Simulation summary

## ordered In$_{0.25}$Ga$_{0.75}$As$_{0.75}$Sb$_{0.25}$ (Cm)
PET-OMAD-S (machine-learned potential) results
lowest zone-centre optic mode frequency (negative when imaginary): 44.00 1/cm

## CoNiAl$_{2}$ (P2/m), Pd replacing Ni (PdNi), 1 in 8
PBEsol results
near-Fermi-level density of states (DOS, window half-width ≈ 0.4 eV): 0.727 states/eV per atom
degree of spin polarisation around E$_{F}$: -28.42 %
total spin magnetic moment of the cell: 5.39 Bohr magnetons
maximum local spin moment: 0.623 Bohr magnetons

## GaAl$_{2}$PAs$_{2}$ (P3m1), (11-20) slab, 5.9 Å film
PBEsol results
electron affinity (EA): 5.09 eV

## Hf$_{2}$CN (C2/m), (100) slab, 9.7 Å film
PBEsol results
near-Fermi-level density of states (DOS, window half-width ≈ 0.2 eV): 0.370 states/eV per atom

## erniggliite (Tl$_{2}$As$_{2}$SnS$_{6}$), Pb replacing As (PbAs), 1 in 6
r2SCAN results
total spin magnetic moment of the cell: 0.998 Bohr magnetons
maximum local spin moment: 0.074 Bohr magnetons

## Na$_{2}$Li$_{4}$CdCl$_{8}$ (I4/mmm)
HSE06 results
calculated band gap E$_{g}$: 5.62 eV

## GaAlO$_{3}$ (R-3), (0001) slab, 8.9 Å film
PBE results
surface energy: 0.91 J/m²

## TaNbC (P3m1)
PBE results
B$_{0}$: 241 GPa

## MnZnF$_{2}$Cl$_{2}$ (Cmmm)
PBEsol results
remark: doubtful
direction-averaged hole mass m$_{h}$ (harmonic mean): 1.708 m₀

## potassium yttrium tetrafluoride (R-3m), (11-20) slab, 4.0 Å film
rev-vdW-DF2 results
electron affinity (EA): 1.80 eV

## zinc-blende cobalt mononitride, (110) slab, 4.5 Å film
vdW-DF-cx results
WF: 5.05 eV

## TiSi (Cmmm), (100) surface, 14.5 Å film
PBEsol results
near-Fermi-level density of states (DOS, window half-width ≈ 0.2 eV): 0.664 states/eV per atom